Compound & Symmetry & System & Method & Remark & Isotropic ⁵⁵Mn hyperfine coupling a [MHz] & Axial ⁵⁵Mn hyperfine coupling b (A∥ = a + 2b) [MHz] \\
\hline
wurtzite GaN & P63mc & Mn on Ga's site next to Sn on Ga's site, charge 0, spin 5/2, about C1 symmetry, nucleus: Mn with 4 N at 2.05 to 2.09 Å, part of the defect and with the most spin & DD-PBE0 on HSE06 geometries & transition-metal guests' couplings missed their lab check; the orbital term is left out, and may be large & -102 & -0.61 \\
anatase TiO$_2$ & I4$_1$/amd & Mn incorporated on the Ti sublattice, charge -1, spin 2, about D2d symmetry, nucleus: Mn with 6 O at 1.90 to 2.02 Å, part of the defect and with the most spin & PBEsol on HSE06 geometries & transition-metal guests' couplings missed their lab check; the orbital term is left out, and may be large & -127 & -27.5 \\
GaAs & - & Mn incorporated on the Ga sublattice, charge -1, spin 5/2, about Td symmetry, nucleus: Mn with 4 As at 2.51 Å, part of the defect and with the most spin & DD-PBE0 on HSE06 geometries & transition-metal guests' couplings missed their lab check; the orbital term is left out, and may be large & -54.8 & 0.00 \\
α-Al$_2$O$_3$ & - & Mn incorporated on the Al sublattice, charge -1, spin 5/2, about C3 symmetry, nucleus: Mn with 6 O at 1.99 to 2.21 Å, part of the defect and with the most spin & PBEsol on HSE06 geometries & transition-metal guests' couplings missed their lab check; the orbital term is left out, and may be large & -122 & -0.99 \\